Relaxed structures from a DFT study of interstitial H in amorphous InGaZnO4

They can include metastable forms and reference structures, such as a clean host or a free molecule. Learned potentials proposed many of the starting structures, and made any amorphous part.

A periodic cell (24 Ga, 24 In, 96 O and 24 Zn atoms), relaxed in r2SCAN:
168
Lattice="12.9229 0 0 0 12.9229 0 0 0 12.9229" pbc="T T T"
Ga 11.216 1.909 0.042
O 1.797 6.844 0.013
O 5.808 0.765 0.146
O 9.735 2.973 0.11
O 8.508 8.307 0.074
Ga 6.986 4.979 0.242
Ga 12.636 10.77 0.386
In 3.802 0.471 0.704
O 1.575 3.976 0.663
O 8.745 5.46 0.736
O 10.76 0.185 0.796
O 11.177 9.811 0.891
Ga 9.627 7.043 0.973
O 6.409 10.456 1.008
Ga 3.351 4.139 1.213
In 6.754 8.406 1.173
O 4.72 8.025 1.424
O 3.402 11.123 1.356
O 7.993 12.877 1.536
Ga 0.185 0.707 1.707
O 12.079 2.281 1.705
O 6.891 3.733 1.727
O 0.311 11.789 1.728
O 2.07 0.866 1.929
Zn 6.575 1.222 1.895
In 12.829 4.31 1.948
Ga 1.711 6.928 1.878
In 9.184 3.808 2.019
Ga 5.15 11.112 2.109
O 3.141 5.811 2.236
Ga 9.627 0.126 2.258
O 5.003 12.876 2.534
Zn 2.099 11.778 2.636
O 10.116 7.448 2.67
O 2.14 8.537 2.696
O 3.634 3.234 2.813
Zn 10.697 9.793 2.783
O 0.294 6.265 2.853
O 7.303 7.458 2.946
O 10.981 4.414 2.97
Ga 3.946 8.444 3.005
O 9.519 1.729 3.278
O 10.449 11.866 3.368
O 4.769 10.028 3.52
Ga 6.743 3.725 3.643
O 12.871 0.795 3.678
O 6.504 1.869 3.782
In 2.06 2.109 3.776
Zn 11.266 6.203 3.835
In 11.486 2.398 3.896
O 0.535 3.481 3.876
O 8.442 4.408 3.939
Zn 3.759 4.919 3.852
O 9.205 9.607 4.112
Ga 8.841 7.802 4.154
Zn 1.085 9.327 4.206
O 12.104 9.796 4.242
O 5.644 5.024 4.271
Ga 6.244 6.748 4.303
O 1.608 11.226 4.35
Zn 5.042 0.645 4.388
O 4.61 7.604 4.508
In 12.399 11.919 4.592
Zn 8.173 1.312 4.793
Zn 1.004 6.291 4.807
O 3.218 0.902 4.856
Zn 9.289 11.326 4.904
O 10.34 7.285 5.26
Zn 5.269 10.186 5.286
O 2.781 5.519 5.407
O 7.521 7.274 5.497
Zn 9.311 4.016 5.635
O 12.351 5.596 5.594
O 1.55 8.009 5.559
Zn 10.922 9.143 5.746
O 5.033 12.088 5.736
O 11.077 2.908 5.884
O 8.139 12.553 5.863
O 7.874 2.76 6.02
Zn 0.02 3.831 5.993
Zn 3.367 7.398 5.974
In 2.737 12.179 6.041
O 10.865 11.883 6.151
O 1.822 2.987 6.371
O 0.699 12.779 6.464
Zn 11.02 6.278 6.828
Ga 2.917 4.388 6.852
O 6.038 9.773 6.945
O 2.751 10.271 6.859
Zn 6.511 12.013 6.969
O 9.192 9.27 7.135
Zn 1.223 9.103 7.191
O 4.624 3.84 7.305
O 12.275 9.638 7.28
O 9.786 4.801 7.43
In 7.396 8.222 7.357
Ga 7.682 2.27 7.734
O 4.06 7.696 7.735
In 9.401 12.408 7.695
In 1.063 1.59 7.8
In 12.371 11.722 7.774
O 3.006 0.626 7.899
Zn 4.263 9.67 7.897
O 6.304 1.048 7.962
O 12.828 3.508 8.107
In 10.88 2.808 8.165
O 9.266 1.492 8.265
O 2.299 5.359 8.313
In 4.491 2.038 8.375
O 12.085 0.914 8.545
Zn 5.856 4.82 8.517
O 7.153 6.409 8.506
O 11.27 7.198 8.474
In 10.55 9.234 8.698
O 7.573 11.772 8.696
Ga 8.649 5.198 8.839
O 7.48 3.723 8.859
Ga 2.907 7.001 8.953
O 1.397 8.087 8.991
O 10.638 11.362 9.006
Zn 0.79 4.626 9.304
O 4.132 10.834 9.424
O 0.886 11.695 9.507
Ga 12.678 7.486 9.598
Ga 6.495 0.009 9.781
In 2.927 12.54 9.839
O 4.774 3.622 9.99
O 4.769 0.812 10.116
O 1.55 1.445 10.091
O 10.293 3.736 10.063
O 6.438 8.925 10.081
Zn 7.968 10.505 10.21
O 9.12 8.914 10.252
In 12.604 0.375 10.521
O 8.938 5.932 10.51
O 12.809 5.914 10.545
O 3.749 6.529 10.53
O 11.941 8.965 10.457
Zn 0.417 10.24 10.623
Ga 5.187 10.1 10.726
O 7.421 1.226 10.786
In 7.625 7.462 10.945
O 1.891 4.3 10.979
Ga 3.725 4.724 10.962
In 8.823 2.663 11.085
O 6.36 11.511 11.104
O 10.588 1.08 11.238
In 10.762 5.362 11.423
In 5.628 2.249 11.59
O 11.947 11.564 11.723
O 7.077 3.749 11.828
O 4.013 9.297 11.915
O 8.979 11.136 11.931
O 2.931 12.275 11.945
In 1.732 2.409 11.976
In 10.289 9.172 12.004
Ga 10.265 12.357 12.063
Ga 0.863 5.414 12.202
O 1.129 9.939 12.432
O 0.088 1.27 12.504
O 6.351 6.7 12.549
O 10.853 7.151 12.525
In 4.055 7.184 12.566
Ga 2.839 10.543 12.614
O 3.662 2.414 12.719
O 4.266 4.998 12.732
O 12.196 4.638 12.792
Zn 7.225 11.966 12.881

A periodic cell (24 Ga, 1 H, 24 In, 96 O and 24 Zn atoms, charge +1), relaxed in r2SCAN:
169
Lattice="12.9229 0 0 0 12.9229 0 0 0 12.9229" pbc="T T T"
Ga 11.244 1.979 0.041
O 5.812 0.672 0.089
O 9.739 3.005 0.068
O 8.519 8.339 0.095
Ga 7.007 5 0.205
Ga 12.728 10.798 0.264
In 3.792 0.434 0.664
O 1.596 3.999 0.658
O 8.808 5.513 0.665
O 11.24 9.893 0.735
O 10.875 0.208 0.84
Ga 9.666 7.11 1.008
O 6.447 10.445 0.971
Ga 3.372 4.162 1.213
O 4.704 8.13 1.341
In 6.785 8.395 1.27
O 3.413 11.073 1.302
O 8.073 12.87 1.417
Ga 0.145 0.701 1.672
O 12.11 2.346 1.689
O 6.909 3.782 1.669
O 0.351 11.778 1.652
Zn 6.606 1.108 1.839
Ga 1.792 6.947 1.846
O 2.048 0.879 1.924
In 9.183 3.862 1.947
In 12.835 4.366 1.946
Ga 5.152 11.046 2.068
O 3.222 5.831 2.196
Ga 9.669 12.898 2.238
O 4.985 12.831 2.462
O 10.377 7.672 2.581
Zn 10.924 9.565 2.618
Zn 2.111 11.783 2.551
O 2.235 8.539 2.689
O 3.655 3.266 2.817
O 0.375 6.282 2.813
O 10.957 4.491 2.929
O 7.249 7.255 2.874
Ga 4.053 8.437 3.002
O 10.313 11.479 3.234
O 9.6 1.55 3.283
O 4.934 9.985 3.533
O 12.729 0.732 3.603
Ga 6.704 3.706 3.556
O 6.508 1.84 3.681
In 2.086 2.154 3.729
Zn 3.814 5 3.846
Zn 11.074 6.322 3.785
In 11.46 2.42 3.854
O 0.501 3.466 3.884
O 8.456 4.233 3.895
O 12.259 9.75 4.1
Zn 1.298 9.35 4.189
Zn 5.009 0.656 4.266
O 5.673 4.959 4.332
Ga 6.305 6.701 4.292
O 1.646 11.263 4.285
O 4.582 7.462 4.45
In 12.413 11.876 4.552
Zn 8.217 1.433 4.691
Zn 0.958 6.286 4.74
O 7.978 9.848 4.818
Zn 9.227 11.288 4.816
O 3.229 0.952 4.859
Zn 6.086 10.324 5.047
O 2.72 5.503 5.384
O 12.181 5.688 5.449
O 10.247 7.603 5.439
Zn 9.255 4.001 5.636
O 1.508 7.994 5.585
O 5.111 12.022 5.554
Ga 8.553 8.335 5.694
Zn 11.566 8.965 5.68
O 8.176 12.699 5.774
O 11.048 2.941 5.86
Zn 12.878 3.901 5.933
O 7.12 7.173 5.875
Zn 3.365 7.369 5.92
O 7.806 2.766 6.022
O 10.826 11.728 6.041
In 2.716 12.192 5.955
O 1.752 3.003 6.347
O 0.618 12.746 6.398
Zn 6.456 12.585 6.717
Ga 2.886 4.375 6.83
Zn 10.935 6.225 6.83
O 2.572 10.344 6.849
O 5.953 9.779 7.062
Zn 1.226 9.045 7.255
O 12.282 9.603 7.328
O 4.553 3.782 7.355
O 9.685 4.812 7.423
O 8.607 8.724 7.518
H 6.551 10.367 7.576
In 9.349 12.421 7.559
In 1.009 1.571 7.724
Ga 7.695 2.28 7.732
O 4.146 7.733 7.7
O 2.946 0.568 7.844
Zn 4.093 9.811 7.773
In 12.303 11.697 7.758
In 6.576 7.87 7.868
O 6.251 1.128 7.956
In 10.854 2.817 8.14
O 12.788 3.536 8.076
O 9.273 1.459 8.222
O 2.273 5.403 8.261
In 4.373 1.994 8.395
O 11.327 7.19 8.406
O 12.045 0.886 8.513
O 7.471 11.756 8.519
In 10.364 9.072 8.613
Zn 5.8 4.588 8.696
O 6.964 6.101 8.826
O 10.444 11.21 8.828
Ga 2.959 6.995 8.934
O 7.52 3.572 8.996
Ga 8.65 5.082 8.971
O 1.441 8.082 9.011
Zn 0.778 4.643 9.279
O 4.123 10.838 9.378
O 0.842 11.699 9.431
Ga 12.682 7.495 9.594
Ga 6.446 12.863 9.731
In 2.88 12.507 9.812
O 6.261 8.656 9.898
O 1.561 1.464 10.05
O 4.705 3.511 10.039
O 10.185 3.781 10.003
O 4.745 0.734 10.085
Zn 8.193 10.714 10.126
O 9.039 8.983 10.297
O 11.886 8.986 10.357
In 12.63 0.429 10.499
O 12.803 5.924 10.532
O 9.033 6.06 10.485
O 3.792 6.489 10.489
Zn 0.398 10.226 10.532
Ga 5.218 10.01 10.592
O 7.405 1.129 10.753
O 1.88 4.303 10.954
Ga 3.713 4.704 10.976
In 7.638 7.486 11.013
O 6.44 11.364 10.98
In 8.799 2.592 11.054
O 10.6 1.119 11.254
In 10.728 5.36 11.488
In 5.643 2.196 11.588
O 11.996 11.627 11.636
O 7.088 3.722 11.813
O 4.047 9.268 11.812
O 9.033 11.22 11.892
O 2.901 12.254 11.913
In 1.749 2.428 11.973
In 10.308 9.158 11.961
Ga 10.341 12.394 12.115
Ga 0.867 5.433 12.182
O 1.171 9.914 12.309
O 0.099 1.306 12.484
O 6.362 6.7 12.537
In 4.108 7.179 12.532
O 10.886 7.176 12.526
Ga 2.888 10.5 12.541
O 3.679 2.382 12.709
O 4.291 4.984 12.713
O 12.211 4.615 12.765
Zn 7.247 11.907 12.814
O 1.835 6.848 12.902

A periodic cell (24 Ga, 1 H, 24 In, 96 O and 24 Zn atoms, charge +1), relaxed in HSE06:
169
Lattice="12.9229 0 0 0 12.9229 0 0 0 12.9229" pbc="T T T"
Ga 11.235 1.963 0.049
O 5.796 0.687 0.086
O 9.723 2.97 0.104
O 8.513 8.339 0.097
Ga 7.021 5.002 0.201
Ga 12.742 10.789 0.246
In 3.788 0.436 0.65
O 1.581 4.003 0.658
O 8.815 5.519 0.665
O 11.264 9.876 0.713
O 10.883 0.194 0.847
Ga 9.675 7.112 0.991
O 6.444 10.432 0.988
Ga 3.349 4.187 1.216
O 4.715 8.106 1.337
In 6.787 8.39 1.276
O 3.41 11.069 1.296
O 8.08 12.872 1.403
O 0.37 11.778 1.616
Ga 0.134 0.689 1.675
O 12.113 2.336 1.684
O 6.925 3.808 1.67
Zn 6.604 1.088 1.835
Ga 1.781 6.943 1.847
O 2.042 0.879 1.921
In 9.189 3.884 1.942
In 12.829 4.35 1.943
Ga 5.139 11.037 2.066
O 3.211 5.838 2.204
Ga 9.668 12.883 2.236
O 4.974 12.822 2.449
Zn 2.107 11.789 2.545
O 10.398 7.663 2.558
Zn 10.922 9.571 2.606
O 2.238 8.529 2.688
O 3.642 3.282 2.808
O 0.378 6.26 2.817
O 10.964 4.473 2.922
O 7.249 7.286 2.89
Ga 4.055 8.421 2.991
O 10.267 11.441 3.209
O 9.613 1.507 3.305
Ga 6.718 3.703 3.547
O 4.931 9.97 3.523
O 12.683 0.695 3.585
O 6.502 1.841 3.671
In 2.101 2.155 3.698
In 11.455 2.399 3.848
Zn 3.83 5.011 3.849
Zn 11.109 6.316 3.761
O 0.499 3.424 3.872
O 8.474 4.193 3.889
O 12.262 9.771 4.1
Zn 1.298 9.357 4.179
Zn 4.999 0.645 4.256
O 5.696 4.964 4.315
Ga 6.31 6.708 4.297
O 1.647 11.275 4.287
O 4.578 7.447 4.438
In 12.429 11.875 4.583
Zn 8.209 1.434 4.69
O 3.213 0.952 4.849
Zn 0.964 6.288 4.755
O 7.973 9.856 4.848
Zn 9.222 11.296 4.813
Zn 6.077 10.324 5.046
O 2.724 5.491 5.394
O 10.248 7.629 5.446
O 12.184 5.686 5.45
Zn 9.268 3.972 5.644
O 1.52 8.004 5.58
O 5.125 12.031 5.553
Ga 8.552 8.343 5.705
Zn 11.562 8.996 5.682
O 8.187 12.702 5.787
O 11.053 2.929 5.851
Zn 12.861 3.883 5.929
O 7.114 7.192 5.878
Zn 3.371 7.36 5.92
O 7.805 2.762 6.029
O 10.834 11.732 6.038
In 2.701 12.208 5.959
O 1.727 3.006 6.382
O 0.614 12.749 6.413
Zn 6.467 12.586 6.727
Ga 2.871 4.367 6.842
Zn 10.927 6.239 6.824
O 2.583 10.368 6.848
O 5.955 9.783 7.085
Zn 1.236 9.062 7.247
O 12.294 9.627 7.328
O 4.527 3.762 7.367
O 9.692 4.81 7.436
O 8.611 8.715 7.532
H 6.553 10.368 7.592
In 9.355 12.433 7.554
In 1.002 1.57 7.746
Ga 7.698 2.278 7.736
O 4.13 7.742 7.707
Zn 4.089 9.82 7.787
In 12.301 11.706 7.769
O 2.939 0.578 7.856
In 6.589 7.883 7.877
O 6.252 1.135 7.957
O 12.769 3.523 8.102
O 9.285 1.466 8.2
In 10.848 2.826 8.167
O 2.272 5.405 8.268
In 4.378 1.983 8.4
O 11.335 7.216 8.393
O 12.05 0.88 8.531
O 7.479 11.773 8.525
In 10.364 9.078 8.616
Zn 5.789 4.575 8.689
O 6.946 6.094 8.78
O 10.435 11.207 8.804
Ga 8.616 5.098 8.949
Ga 2.952 6.997 8.936
O 7.518 3.578 8.984
O 1.439 8.084 9.004
Zn 0.775 4.647 9.278
O 4.112 10.827 9.404
O 0.846 11.711 9.431
Ga 12.682 7.51 9.584
Ga 6.458 12.871 9.742
In 2.884 12.51 9.816
O 6.28 8.649 9.914
O 4.694 3.51 10.049
O 10.188 3.766 10.039
O 4.753 0.729 10.076
O 1.561 1.46 10.06
Zn 8.207 10.722 10.128
O 9.05 8.987 10.303
O 11.887 8.995 10.351
In 12.637 0.436 10.507
O 12.798 5.939 10.523
O 9.018 6.057 10.466
O 3.773 6.487 10.496
Zn 0.405 10.23 10.522
Ga 5.231 10.006 10.596
O 7.402 1.156 10.744
O 1.866 4.306 10.963
Ga 3.698 4.703 10.979
In 7.659 7.497 11.035
O 6.452 11.362 10.978
In 8.796 2.603 11.091
O 10.598 1.113 11.269
In 10.743 5.38 11.443
In 5.636 2.197 11.584
O 12.009 11.636 11.632
O 7.081 3.714 11.823
O 4.069 9.266 11.824
O 9.054 11.216 11.893
O 2.922 12.249 11.909
In 1.741 2.435 11.971
In 10.314 9.162 11.955
Ga 10.356 12.391 12.12
Ga 0.856 5.44 12.184
O 1.188 9.92 12.291
O 0.093 1.325 12.471
O 6.371 6.691 12.53
In 4.113 7.176 12.527
O 10.861 7.181 12.488
Ga 2.901 10.498 12.533
O 3.66 2.372 12.692
O 4.266 4.992 12.714
O 12.196 4.653 12.769
Zn 7.261 11.879 12.824
O 1.829 6.843 12.91

A periodic cell (24 Ga, 1 H, 24 In, 96 O and 24 Zn atoms, charge +1), relaxed in r2SCAN:
169
Lattice="12.9229 0 0 0 12.9229 0 0 0 12.9229" pbc="T T T"
Ga 11.237 1.975 0.05
O 5.836 0.701 0.072
O 9.708 2.958 0.103
O 8.526 8.322 0.095
Ga 6.999 4.991 0.219
Ga 12.738 10.796 0.279
In 3.806 0.436 0.646
O 1.592 4.001 0.663
O 8.79 5.488 0.686
O 11.265 9.866 0.747
O 10.885 0.2 0.862
Ga 9.656 7.076 1.011
O 6.452 10.457 0.987
Ga 3.372 4.171 1.207
O 4.713 8.149 1.33
In 6.796 8.406 1.28
O 3.425 11.069 1.32
O 8.07 12.901 1.452
Ga 0.14 0.706 1.669
O 12.103 2.355 1.694
O 6.89 3.752 1.675
O 0.353 11.78 1.666
Zn 6.61 1.168 1.826
Ga 1.793 6.952 1.843
O 2.049 0.889 1.908
In 12.816 4.38 1.941
In 9.177 3.844 1.965
Ga 5.164 11.054 2.101
O 3.234 5.846 2.179
Ga 9.673 12.901 2.256
O 4.986 12.852 2.433
Zn 2.119 11.805 2.55
O 10.374 7.658 2.573
Zn 10.923 9.546 2.628
O 2.245 8.544 2.684
O 3.661 3.284 2.813
O 0.38 6.287 2.816
O 7.242 7.205 2.842
O 10.945 4.497 2.94
Ga 4.065 8.441 2.996
O 10.325 11.475 3.235
O 9.609 1.542 3.314
O 4.975 9.966 3.546
O 12.733 0.741 3.601
Ga 6.686 3.706 3.565
O 6.498 1.841 3.696
In 2.068 2.184 3.699
Zn 3.824 5.033 3.84
Zn 11.069 6.324 3.802
In 11.465 2.428 3.87
O 0.487 3.487 3.884
O 8.445 4.193 3.914
O 12.266 9.743 4.098
Zn 4.956 0.697 4.219
Zn 1.307 9.357 4.18
Ga 6.322 6.71 4.299
O 1.648 11.271 4.282
O 5.678 4.967 4.351
O 4.585 7.449 4.436
In 12.411 11.874 4.529
Zn 8.213 1.43 4.697
Zn 0.967 6.304 4.748
O 7.996 9.825 4.765
Zn 9.226 11.262 4.809
O 3.197 1 4.851
Zn 6.064 10.236 5.139
O 2.728 5.521 5.384
O 10.275 7.593 5.426
O 12.196 5.696 5.463
O 5.018 12.035 5.478
O 1.529 8.018 5.588
Zn 9.234 3.975 5.661
Ga 8.587 8.345 5.681
Zn 11.604 8.946 5.688
O 8.168 12.678 5.799
O 11.039 2.942 5.88
O 7.142 7.203 5.867
Zn 3.391 7.388 5.93
In 2.711 12.222 5.941
Zn 12.872 3.913 5.952
O 10.834 11.729 6.024
O 7.792 2.722 6.062
O 1.741 3.026 6.356
O 0.616 12.772 6.389
Zn 6.382 12.634 6.558
Ga 2.891 4.385 6.822
Zn 10.94 6.229 6.839
O 2.569 10.41 6.91
O 6.027 9.923 7.09
O 4.563 3.768 7.32
Zn 1.272 9.065 7.269
O 12.311 9.603 7.33
O 9.673 4.823 7.425
O 8.672 8.754 7.5
In 9.404 12.422 7.531
In 1.004 1.59 7.729
O 4.154 7.777 7.697
Zn 4.202 9.94 7.673
In 12.341 11.697 7.748
O 2.944 0.594 7.846
Ga 7.681 2.24 7.777
In 6.585 8.03 7.844
O 6.26 1.016 7.98
O 12.78 3.551 8.086
H 7.018 10.898 8.066
In 10.849 2.815 8.167
O 9.266 1.432 8.252
O 2.313 5.409 8.273
In 4.383 2.002 8.391
O 11.335 7.195 8.413
O 12.043 0.893 8.512
Zn 5.772 4.647 8.635
In 10.399 9.098 8.621
O 7.52 11.623 8.577
O 6.925 6.18 8.755
O 10.489 11.235 8.822
Ga 8.563 5.15 8.894
Ga 2.988 7.025 8.926
O 7.485 3.606 8.957
O 1.456 8.089 9.016
Zn 0.804 4.649 9.271
O 4.158 10.892 9.367
O 0.839 11.703 9.445
Ga 12.703 7.495 9.585
In 2.863 12.514 9.811
Ga 6.376 12.854 9.765
O 6.333 8.725 9.94
O 4.712 3.541 10.009
O 10.238 3.72 10.046
O 4.71 0.771 10.104
O 1.543 1.462 10.06
O 9.088 8.956 10.319
Zn 8.155 10.631 10.285
O 11.911 8.979 10.369
In 12.609 0.426 10.502
O 12.811 5.924 10.525
O 9.007 6.016 10.454
O 3.803 6.507 10.491
Zn 0.417 10.224 10.545
Ga 5.194 10.018 10.591
O 7.39 1.152 10.681
O 1.884 4.303 10.955
Ga 3.712 4.719 10.958
In 7.652 7.468 11.024
O 6.418 11.39 11.005
In 8.801 2.59 11.072
O 10.587 1.094 11.273
In 10.75 5.346 11.423
In 5.634 2.229 11.576
O 11.994 11.614 11.651
O 7.093 3.721 11.816
O 4.035 9.265 11.803
O 2.914 12.246 11.917
In 1.74 2.429 11.978
In 10.353 9.115 11.98
O 9.019 11.214 11.966
Ga 10.344 12.377 12.144
Ga 0.864 5.427 12.183
O 1.18 9.915 12.325
O 0.091 1.302 12.491
O 6.364 6.689 12.538
O 10.874 7.127 12.52
In 4.114 7.175 12.539
Ga 2.897 10.497 12.561
O 3.676 2.383 12.701
O 4.293 4.978 12.702
O 12.206 4.601 12.751
O 1.83 6.845 12.899
Zn 7.239 11.937 12.861

A periodic cell (24 Ga, 1 H, 24 In, 96 O and 24 Zn atoms, charge +1), relaxed in HSE06:
169
Lattice="12.9229 0 0 0 12.9229 0 0 0 12.9229" pbc="T T T"
O 5.824 0.71 0.069
Ga 11.231 1.962 0.059
O 9.696 2.93 0.138
O 8.519 8.325 0.093
Ga 7.016 4.996 0.212
Ga 12.754 10.787 0.258
In 3.804 0.436 0.632
O 1.58 4.003 0.665
O 8.804 5.495 0.677
O 11.285 9.854 0.721
O 10.896 0.189 0.87
Ga 9.663 7.085 0.995
O 6.447 10.446 1.002
Ga 3.349 4.202 1.215
O 4.723 8.123 1.327
In 6.797 8.404 1.283
O 3.422 11.062 1.314
O 8.082 12.896 1.442
O 0.369 11.778 1.63
Ga 0.128 0.693 1.67
O 12.108 2.346 1.691
O 6.91 3.786 1.675
Zn 6.609 1.136 1.827
Ga 1.782 6.95 1.847
O 2.041 0.887 1.899
In 12.812 4.365 1.942
In 9.182 3.87 1.962
Ga 5.149 11.044 2.1
O 3.221 5.853 2.195
Ga 9.678 12.888 2.258
O 4.973 12.842 2.419
O 10.395 7.654 2.549
Zn 2.113 11.807 2.542
Zn 10.925 9.556 2.614
O 2.248 8.535 2.684
O 3.648 3.297 2.803
O 0.381 6.267 2.82
O 10.952 4.482 2.936
O 7.246 7.234 2.852
Ga 4.067 8.425 2.986
O 10.291 11.442 3.217
O 9.623 1.5 3.338
O 4.968 9.954 3.541
O 12.692 0.707 3.584
Ga 6.7 3.704 3.553
O 6.492 1.843 3.684
In 2.08 2.179 3.664
Zn 3.837 5.037 3.848
Zn 11.097 6.322 3.782
In 11.462 2.408 3.865
O 0.486 3.445 3.873
O 8.462 4.153 3.911
O 12.271 9.762 4.1
Zn 4.944 0.688 4.21
Zn 1.312 9.366 4.174
O 5.699 4.97 4.331
Ga 6.326 6.716 4.298
O 1.649 11.283 4.284
O 4.582 7.436 4.426
In 12.426 11.873 4.559
Zn 8.204 1.432 4.694
O 3.179 1.001 4.839
Zn 0.972 6.301 4.762
O 7.996 9.831 4.794
Zn 9.221 11.273 4.806
Zn 6.058 10.235 5.143
O 2.73 5.507 5.395
O 10.28 7.607 5.425
O 12.2 5.689 5.467
O 5.027 12.05 5.482
O 1.533 8.024 5.584
Zn 9.248 3.944 5.671
Ga 8.59 8.346 5.686
Zn 11.612 8.957 5.686
O 8.173 12.681 5.811
O 11.044 2.927 5.874
O 7.139 7.218 5.862
Zn 3.393 7.38 5.927
In 2.703 12.235 5.943
Zn 12.854 3.893 5.951
O 10.843 11.747 6.022
O 7.791 2.715 6.069
O 1.714 3.029 6.396
O 0.615 12.772 6.407
Zn 6.39 12.631 6.575
Ga 2.873 4.378 6.836
Zn 10.933 6.235 6.834
O 2.582 10.429 6.903
O 6.024 9.919 7.101
O 4.535 3.749 7.335
Zn 1.282 9.081 7.263
O 12.32 9.626 7.324
O 9.678 4.819 7.44
O 8.68 8.734 7.507
In 9.42 12.443 7.516
In 0.997 1.585 7.748
O 4.13 7.782 7.703
Zn 4.198 9.937 7.695
Ga 7.681 2.242 7.783
In 6.598 8.042 7.845
In 12.341 11.704 7.76
O 2.938 0.607 7.861
O 6.26 1.025 7.988
O 12.76 3.536 8.115
H 7.029 10.914 8.08
O 9.276 1.442 8.235
In 10.842 2.824 8.199
O 2.306 5.41 8.281
In 4.385 1.994 8.401
O 11.344 7.222 8.395
O 12.046 0.886 8.531
Zn 5.759 4.638 8.629
In 10.396 9.103 8.619
O 7.525 11.641 8.576
O 6.905 6.178 8.706
O 10.476 11.232 8.793
O 7.479 3.618 8.942
Ga 8.529 5.171 8.871
Ga 2.977 7.026 8.93
O 1.449 8.092 9.012
Zn 0.796 4.652 9.274
O 4.151 10.886 9.389
O 0.843 11.713 9.445
Ga 12.698 7.506 9.577
In 2.866 12.517 9.815
Ga 6.386 12.866 9.776
O 6.344 8.712 9.949
O 4.7 3.542 10.022
O 4.717 0.769 10.1
O 1.543 1.456 10.072
O 10.242 3.704 10.09
O 9.098 8.968 10.321
Zn 8.181 10.653 10.281
O 8.995 6.021 10.431
O 11.911 8.989 10.36
In 12.617 0.432 10.511
O 12.801 5.936 10.519
O 3.781 6.504 10.498
Zn 0.429 10.221 10.532
Ga 5.211 10.015 10.59
O 7.389 1.178 10.674
O 1.867 4.305 10.966
Ga 3.694 4.717 10.965
In 7.672 7.482 11.041
O 6.433 11.389 10.996
In 8.8 2.595 11.112
O 10.585 1.09 11.29
In 10.753 5.36 11.397
In 5.627 2.23 11.576
O 12.007 11.624 11.645
O 7.089 3.71 11.826
O 4.06 9.265 11.812
O 2.935 12.24 11.913
In 1.734 2.435 11.98
In 10.36 9.118 11.97
O 9.038 11.218 11.966
Ga 0.852 5.437 12.187
Ga 10.363 12.374 12.152
O 1.198 9.92 12.305
O 0.085 1.321 12.479
O 6.373 6.68 12.525
O 10.849 7.134 12.484
In 4.12 7.174 12.531
Ga 2.912 10.495 12.553
O 3.662 2.369 12.68
O 4.267 4.987 12.705
O 12.192 4.641 12.762
O 1.825 6.841 12.91
Zn 7.252 11.911 12.872
